Simulation summary

Q: What does r2SCAN+rVV10 give for Cs1 K4 Sb1 Te1 [P4/mmm] (temperature: 300)?
A: The maximum directional lattice thermal conductivity at 300 K from the Boltzmann transport equation with r2SCAN is 0.67 W/mK, the smallest eigenvalue of the κL tensor at 300 K (r2SCAN-BTE) is 0.63 W/mK, the anisotropy factor κ_lat(max)/κ_lat(min) at T = 300 K from the BTE with the r2SCAN meta-GGA is 1.06, the isotopically pure average lattice thermal conductivity at 300 K (r2SCAN, BTE) is 0.65 W/mK, the r2SCAN Boltzmann-equation mean phonon linewidth relative to frequency at 300 K is 7.3 % and the Λ50 at 300 K (phonon BTE, r2SCAN) is 15.6 nm.

Task: estimate the r²SCAN result for RbZn2(BO3)Br2 [R32].
Answer: calculated density 3.42 g/cc, signed distance to the hull of all other phases (positive above) -2 meV per atom and atomisation energy per atom 4.27 eV per atom

Q: What does r2SCAN+rVV10 give for NaNbB2O6 [Cc]?
A: The min. optical phonon freq. is 77 cm^-1, the wavenumber of the highest vibrational mode at the Brillouin zone center with TO–LO splitting is 1487 cm^-1, the summed width of the hyperbolic frequency windows is 756 cm^-1 and the frequency of the softest polar mode is 99 cm^-1.

Q: What does r2SCAN+rVV10 give for F2 Li1 [C2/m]?
A: The formation energy is -2.11 eV per atom.

Q: What does a calculation of effective masses (r2SCAN on HSE06's structure, without spin-orbit coupling) give for Sr2PbO4 (strontium orthoplumbate) [Pbam]?
A: The hole effective mass in the lightest direction is 2.48 m_e, the hole effective mass in the heaviest direction is 6.90 m_e, the vertical energy spacing from the valence band edge to the next band below is 0.11 eV, the minimum vertical separation between the two lowest conduction bands near the CBM (r2SCAN) is 1.03 eV and the minimum VB1–VB2 splitting over states near the VBM is 0.00 eV.

In the lab, La1 Pd1 (Cmcm) shows a formation enthalpy of -150 kJ/mol (298 K, high temperature calorimetry).
Q: What does r2SCAN+rVV10 give for La1 Pd1 [Cmcm]?
A: The formation energy is -0.82 eV per atom.

Q: What does PBE give for Be1 Pt1 Si1 [Pnma] (wavelength: 633, thickness: 10)?
A: The lowest of the three principal plasma energies is 2.62 eV, the reflectance at 633 nm is 51 %, the LSPR quality factor −ε′/ε″ (λ = 633 nm) is 0.00, the L* is 76, the CIE a* is -1 and the color coordinate b* is 4.

Task: estimate the PBEsol, Reuss's bound at 300 K result for B2 HoHg.
Answer: Reuss lower bound on the bulk modulus at T = 300 K from GGA-PBEsol 73 GPa

Q: What does r²SCAN give for Ba1 P1 Pd3 [P4/nmm]?
A: The net magnetic moment μ is 0.00 μ_B/atom.

Task: estimate the PBEsol with the coupling to phonons result for Hf2 Nb5 Pt1 [P4/mmm].
Answer: linear specific heat coefficient 34.04 mJ/(mol K²)

Q: What does r²SCAN give for Cs1 H3 Ir1 [P63/mmc]?
A: The cell volume per atom is 17.7 Å3/atom.

Q: What does PBEsol give for KZn4SnAs2 [P-6m2]?
A: The formation energy is -0.18 eV per atom.